DFT (PBEsol) gives Ni_5 on single-layer WS$_{2}$ (lowest form found, unreacted with the surface) (remark: the same calculation in r2SCAN+rVV10 missed its lab check) a binding energy per atom relative to isolated adatoms (positive = bound) of 0.16 eV, a reaction energy for cluster(N) → cluster(N−1) + isolated adatom, all adsorbed of 0.27 eV, a ΔE per atom relative to bulk metal of 1.50 eV, a binding energy per atom relative to free atoms (positive = bound) of 3.96 eV and a binding energy relative to separate adsorbed clusters of 3 and 2 atoms (positive if bound) of 0.35 eV. optB88-vdW//rev-vdW-DF2 predicts that cyclo[CH(SiCl2)CHCHCHCH] adsorbed on Ru/Si-terminated CsCl-type RuSi(110) (remark: the same calculation in rev-vdW-DF2 missed its lab check) has a formation energy relative to HCl(g), SiH$_{4}$(g), CH$_{4}$(g) and H$_{2}$(g) of 2.09 eV. RPBE on rescaled PBEsol geometries gives the Au impurity on the (0001) surface of Ru (elemental ruthenium) in P6$_{3}$/mmc, #194 (unreconstructed, with the B step (close-packed, with a triangular microfacet), on the vicinal (01-19) surface with terraces 10.5 Å wide on average, between A and B steps in turn, one Au per 8.1 Å of step, relative to Au in place of a top-layer Ru atom in the terrace's middle) (remark: not checked against measurements; a single point with large forces left, so relaxing it would change the energy) a site energy for substitution of a step-edge Ru atom of -0.20 eV, a relative energy of the solute on a first-layer Ru lattice site at the base of the step of 1.07 eV, a site energy as a step-attached adatom (extra Ru atom referenced to the bulk) of -0.12 eV and a site energy as a terrace adatom (extra Ru atom referenced to the bulk) of 0.23 eV. optB88-vdW//rev-vdW-DF2 gives TaCl$_{4}$ adsorbate on Al$_{3}$Ta(110), Al-terminated (remark: the same calculation in rev-vdW-DF2 missed its lab check on binding energies; the program warned about an electronic state) a G$_{ads}$ (harmonic), 10 Pa, 200 °C of -1.86 eV, a G$_{ads}$ (harmonic), 10 Pa, 300 °C of -1.57 eV and a G$_{ads}$ (harmonic), 10 Pa, 400 °C of -1.29 eV. detailed balance with unit sticking on optB88-vdW//rev-vdW-DF2 predicts that SiH4 adsorbed on Si-terminated ZrSi2(021) (axes c < a < b) (remark: the same calculation in rev-vdW-DF2 missed its lab check on binding energies) has a base-10 logarithm of the desorption rate constant in s⁻¹ at 200 °C of 11.5, a base-10 logarithm of the desorption rate constant in s⁻¹ at 300 °C of 12.0 and a base-10 logarithm of the desorption rate constant in s⁻¹ at 400 °C of 12.3. PW6B95-D3(BJ)//ωB97X-D3(BJ) gives the reactant complex of the gas-phase silylation Ti(N(CH3)2)4 + SiH4 → Ti(N(CH3)2)3(SiH3) + HN(CH3)2 (singlet) (remark: not checked against measurements) a relative enthalpy ΔH at 298 K (isolated reactants taken as zero) of -13.9 kJ mol⁻¹. DFT-LDA gives SrTiO$_{3}$ with the perovskite structure ((110) film at -3% biaxial strain, space group Imma, pseudocubic axes a ≤ b) (remark: the same calculation in r2SCAN+rVV10 missed its lab check; functionals disagree on whether it's polar; r2SCAN+rVV10 missed a lab check of how strain shifts anatase's soft mode; omits the quantum motion that keeps real SrTiO3 non-polar) an ω$_{soft}$ (E ∥ a) of 66 cm⁻¹, a soft-mode frequency (E ∥ b) of 66 cm⁻¹, a frequency of the c-polarised soft phonon of 175 cm⁻¹, a ratio of the soft-mode dielectric strength to the ionic permittivity along a of 0.52, a relative contribution of the soft mode to the lattice dielectric constant along b of 0.59 and a soft-mode dielectric strength normalised to the sum over all polar phonons (E ∥ c) of 0.43. DFT (r2SCAN) gives an O atom (bonded to 1 Ga and 3 Zn at 1.93 to 2.01 Å) in low-density amorphous InGaZnO$_{4}$ (5.53 g/cm³) (defect-free, quenched sample 5) (remark: such values missed their lab check; a learned potential made the glass) a ¹⁷O QCC (C_Q) of 2.22 MHz and a quadrupolar asymmetry parameter η$_{Q}$ of 0.39. r2SCAN+rVV10 predicts that a B atom (in C6H19BHfN3O2; bonded to 2 O, and to O of the surface) of the adsorbed product of the step B-O-H* + Hf(NMe2)4 → B-O-Hf(NMe2)3* + HNMe2 (earlier: BCl3 binds at O-H and loses Cl as HCl, then H2O replaces the grafted group's Cl with OH, releasing HCl (twice)) on α-cristobalite SiO2(101) with 4.9 single silanols per nm² (coverage 0.61 per nm²) (remark: the product may have lower forms) has a minimum B–O bond length of 1.35 Å, a maximum bond distance r$_{max}$(B–O) of 1.38 Å, a B–O bond length to the surface of 1.37 Å and a vertical distance above the highest heavy atom of the adsorbate-free surface of 0.6 Å. RPBE//rev-vdW-DF2 gives the reaction of adsorbed MoO$_{2}$Br$_{2}$ with adsorbed H to give adsorbed MoO$_{2}$Br and adsorbed HBr on Mo(110) pre-covered with 10.7 H atoms per nm² (1.12 nm² cell) (remark: only an estimate, as no saddle converged; the clean surface's value is doubtful) a ΔΔE_TS (covered − clean, each vs. gas phase) of 1.41 eV. ωB97M-V//ωB97X-D3(BJ) gives gaseous Mo(OH)3⁺ (cation of: trihydroxomolybdenum) (remark: a ground state's spin is unsure) a spin degeneracy of the electronic ground state of 3. LAK on r2SCAN geometries predicts that a Ga atom (bonded to 4 O; 3.40 Å from the defect) at an O vacancy holding one H (charge +1; as H on metal; the missing O was bonded to 3 Ga; nearest metals Ga at 1.9 Å, Ga at 2.2 Å, Ga at 2.3 Å, Ga at 3.3 Å and Ga at 3.7 Å) in Ga$_{2}$O$_{3}$ with an amorphous structure (remark: such values missed their lab check; a learned potential made the glass) has a quadrupole interaction constant C_Q of the ⁷¹Ga nucleus of 11.6 MHz. ωB97X-D3(BJ) gives the reactant complex of the gas-phase reaction Mo(N(CH3)2)4 + SiH3OH → Mo(N(CH3)2)3(OSiH3) + HN(CH3)2 (singlet; second reactant: a molecular model of a lone silanol, in its smallest model; surface modeled: silica) an entropy difference ΔS vs. free reactants (298 K, 1 bar) of -206.6 J/(mol K), a length of the additional N-Si bond between the two reactants of 2.03 Å, a Mayer bond order for the additional inter-reactant N-Si bond of 0.55 and a q$_{Hirshfeld}$ (first reactant fragment) of 0.17 e. DFT (PBEsol) gives polar orthorhombic (space group No. 29) HfO$_{2}$ with Sn on 3.12% of cation sites and uncompensated V_O on 1.56% of the O sublattice (stress-free, one quasi-random Hf31SnO63 cell, uniform polarization reversal with the polar and spacer layers swapping roles) (remark: not checked against measurements) a total energy change on polarization reversal with the dopant configuration frozen of 19.7 meV per formula unit and a spontaneous polarisation along c, taken as half the switched charge of 51.8 μC cm⁻². HSE06 band edges on the r2SCAN+rVV10 line-up gives a zero-bias MIM junction of FE Hf$_{0.5}$Zr$_{0.5}$O$_{2}$(001) (Pca2_1) with Mo(110) on both sides (8 cation planes thick, ordered alloy, bcc Mo strained to fit the film, abrupt single-domain model, polarization counted from cubic fluorite, with 1 O added for each outermost cation at its top interface, polarized away from the top interface) (remark: this method missed its lab check) a Schottky barrier for electrons Φ$_{Bn}$ (P away from the contact) of 2.37 eV, an n-type SBH (polarization into the interface) of 1.81 eV, a hole injection barrier at the electrode from which the polarization points away of 3.38 eV and a Schottky barrier for holes Φ$_{Bp}$ (P toward the contact) of 3.94 eV. DFT (r2SCAN) gives Sn at the Σ9 (221)[1-10] symmetric tilt grain boundary in fcc Au (substituting on the most compressed Au site, one solute atom per 0.77 nm²) (remark: this method missed its lab check) a segregation energy relative to a substitutional site in bulk Au (negative = favorable segregation) of -0.05 eV. r2SCAN+rVV10 gives the reaction In(hfac)3* + 3 H* (on O) → In vacancy holding 3 H + In(hfac)3(g) at a top In atom (originally bonded to 5 O) on In$_{2}$O$_{3}$ (bixbyite), (111) surface, no adsorbates (1.78 nm² cell) (remark: not checked against measurements; a state may be metastable; crowded by its periodic images) an etch product desorption energy of 4.06 eV. hybrid DFT (HSE06) gives an O vacancy near the interface of amorphous Al2O3 on amorphous In3GaZn2O8 (2.8 Å into the amorphous In3GaZn2O8 from interface 2, at a site bonded to 1 Ga + 1 In + 1 Zn) (remark: one site in one model; a metastable level; the glass itself may hold the carrier; includes a wider rearrangement of the stack; not converged with the cell's size; this method missed its lab check; includes rebonding) a vertical trap level E$_{T}$ − E$_{V}$(a-In$_{3}$GaZn$_{2}$O$_{8}$) for charge +1 → 0 of 2.86 eV, a relaxation energy after the vertical transition from charge +1 to 0 of 0.71 eV, a vertical trap level E$_{T}$ − E$_{V}$(a-In$_{3}$GaZn$_{2}$O$_{8}$) for charge 0 → +1 of 1.03 eV, a relaxation energy after the vertical transition from charge 0 to +1 of 1.11 eV and a mass-weighted atomic displacement on charge capture or emission, ΔQ (+1/0) of 7.5 amu^½ Å. r2SCAN ΔSCF on HSE06 geometries predicts that a Hf atom (bonded to 6 O at 1.88 to 2.73 Å; 2.6 Å from the defect's centre; 0.7 Å into the monoclinic HfO2 from the interface) at an O vacancy (charge +2; 2.6 Å into the monoclinic HfO2 from the interface) in a stack of layer of (001)-oriented m-HfO$_{2}$ with an amorphous SiO$_{2}$ underlayer (remark: atoms' shifts narrowly missed their lab check; one small model of the interface; the frozen core made Hf's shifts 21% too large in test molecules) has a Hf 4f core-level shift relative to the same atom in the defect-free structure of 0.64 eV. ωB97M-V//r2SCAN+rVV10 gives AlMe3 adsorbed on AlN(0001), with OH on three in four of the top Al atoms and H2O on the rest (coverage 1.00 per nm², intact) (remark: not checked against measurements; the slab has an unscreened polarization field; the surface is metastable, as it has a lower form) an E$_{ads}$ (vs. ½ Al2Me6) of -0.82 eV. r2SCAN+rVV10//rev-vdW-DF2 gives (CH3)2NNH2 on Hf/N-terminated HfN(100) (remark: the same calculation in rev-vdW-DF2 missed its lab check; the program warned about an electronic state) a binding energy to the surface (negative if bound) of -1.62 eV and an E$_{f}$ [CH$_{4}$(g)/NH$_{3}$(g)/H$_{2}$(g) reference] of 2.13 eV. r2SCAN+rVV10 predicts that H2 adsorbed on a full inhibitor layer of butanoic acid (bound by nPrCOOH + NH2* → C4H7O2* + NH3; 4.3 per nm²) on amorphous Si$_{3}$N$_{4}$ with surface densities of 4.3 NH$_{2}$ and 4.3 NH per nm² (1.16 nm² cell) (remark: one patch of a glass that a learned potential made; the slab has a lower form) has a shortest adsorbate–surface H–O distance (H of the adsorbate, O of the surface) of 2.61 Å and a Q$_{Bader}$(adsorbate) of 0.00 e. dielectric-dependent range-separated hybrid r2SCAN predicts that the V_W–Vac_Se defect complex in free-standing monolayer 2H-WSe$_{2}$ (remark: a charge is only barely stable) has a favoured charge state q for E$_{F}$ in the middle of the gap of -1 e, a q$_{max}$ (stable charge states) of 1 e and a lower limit of the stable charge-state range of -2 e. transition-state theory on HSE06-D3(BJ)//r2SCAN+rVV10 predicts that MoO2Cl2 adsorbed on a full inhibitor layer of acetylacetone (enol) (bound by Hacac + OH* → C5H7O2* + H2O; 3.3 per nm²), less one molecule per cell, on amorphous HfO$_{2}$ with 6.7 OH/nm² (1.19 nm² cell) (remark: not checked against measurements; one patch of a glass that a learned potential made; with estimated vibrations) has an E$_{a}$(molecular desorption, 400 °C) in the Arrhenius rate law of 1.36 eV, a log10 of the molecular desorption rate constant in s⁻¹ at 250 °C of 4.8, a log10 of the molecular desorption rate constant in s⁻¹ at 400 °C of 7.7 and a log10 of the molecular desorption rate constant in s⁻¹ at 550 °C of 9.6.